PBEsol run on K2AlInTe4 (I-42m, No. 121) finished: crystal density = 4.688 g/cm^3, mean nearest-neighbour distance = 2.905 Å, unit-cell parameter a = 8.534 Å, c lattice constant = 7.105 Å, mean interatomic distance between indium and its 4 nearest neighbouring atoms = 2.814 Å, mean interatomic distance between aluminum and its 4 nearest neighbouring atoms = 2.664 Å
PBE run on Ga2AlAsNP (C2221) finished: crystal density = 4.483 g/cm^3, mean nearest-neighbour distance = 2.137 Å, unit-cell parameter a = 5.289 Å, length of lattice vector b = 15.34 Å, c lattice constant = 5.229 Å, mean interatomic distance between arsenic and its 4 nearest neighbouring atoms = 2.461 Å
PBE run on Zr4PtPd3Si2Ge2 (Pm) finished: crystal density = 8.807 g/cm^3, mean nearest-neighbour distance = 2.610 Å, unit-cell parameter a = 6.704 Å, length of lattice vector b = 3.948 Å, c lattice constant = 7.699 Å, cell angle beta (conventional cell) = 90.14 °
PBE run on RbKH2In2B2P4O18 (P1, No. 1) finished: crystal density = 3.413 g/cm^3, mean nearest-neighbour distance = 1.577 Å, unit-cell parameter a = 5.384 Å, length of lattice vector b = 8.485 Å, c lattice constant = 8.552 Å, mean interatomic distance between potassium and its 10 nearest neighbouring atoms = 3.047 Å
PBEsol run on Al3GaN2As2 (Fmm2, No. 42) finished: crystal density = 4.307 g/cm^3, mean nearest-neighbour distance = 2.088 Å, unit-cell parameter a = 6.997 Å, length of lattice vector b = 7.187 Å, c lattice constant = 10.07 Å, mean interatomic distance between gallium and its 2 nearest neighbouring atoms = 2.116 Å
r2SCAN run on NbMoV8Si6 (I-42m, No. 121) finished: crystal density = 5.912 g/cm^3, mean nearest-neighbour distance = 2.448 Å, unit-cell parameter a = 9.444 Å, c lattice constant = 4.818 Å, mean interatomic distance between niobium and its 6 nearest neighbouring atoms = 2.546 Å, mean interatomic distance between molybdenum and its 6 nearest neighbouring atoms = 2.532 Å
rev-vdW-DF2 run on MgPbO2 (P4mm) finished: crystal density = 6.251 g/cm^3, mean nearest-neighbour distance = 2.104 Å, mean interatomic distance between lead and its 4 nearest neighbouring atoms = 2.344 Å, mean interatomic distance between magnesium and its 4 nearest neighbouring atoms = 2.024 Å
PBE run on ordered Si0.5Ge0.5O2 (C222_1, No. 20) finished: crystal density = 2.979 g/cm^3, unit-cell parameter a = 7.180 Å, length of lattice vector b = 7.189 Å, c lattice constant = 7.113 Å, mean interatomic distance between silicon and its 4 nearest neighbouring atoms = 1.636 Å
PBEsol run on In4Sn3Pb (I-42m, No. 121) finished: crystal density = 7.838 g/cm^3, mean nearest-neighbour distance = 3.015 Å, unit-cell parameter a = 8.276 Å, c lattice constant = 6.326 Å, mean interatomic distance between tin and its 6 nearest neighbouring atoms = 3.052 Å, mean interatomic distance between lead and its 6 nearest neighbouring atoms = 3.155 Å
PBE run on ordered Mg0.75Cd0.25O (C2/m, No. 12) finished: crystal density = 4.888 g/cm^3, mean nearest-neighbour distance = 2.165 Å, mean interatomic distance between cadmium and its 6 nearest neighbouring atoms = 2.356 Å
PBE+D3(BJ) run on BiAsF10 (P4/m, No. 83) finished: crystal density = 4.373 g/cm^3, mean nearest-neighbour distance = 1.897 Å, unit-cell parameter a = 6.580 Å, c lattice constant = 4.156 Å, mean interatomic distance between bismuth and its 6 nearest neighbouring atoms = 2.023 Å, mean interatomic distance between arsenic and its 6 nearest neighbouring atoms = 1.843 Å
PBE run on In2GaAlP4 (Pmm2, No. 25) finished: crystal density = 3.980 g/cm^3, mean nearest-neighbour distance = 2.444 Å, unit-cell parameter a = 4.044 Å, length of lattice vector b = 8.087 Å, c lattice constant = 5.744 Å, mean interatomic distance between phosphorus and its 4 nearest neighbouring atoms = 2.482 Å